monoclinic CuAl₃ (C2/m), Ga-on-Al substitution (next to 8 Al and 4 Cu), 2.08% Ga by GGA-PBEsol => density of states N(E) averaged over approximately EF ± 0.4 eV 0.331 states/eV per atom
tetragonal GeSiO₄ (P-42₁m) by HSE06@PBE => calculated minimum direct band gap 4.724 eV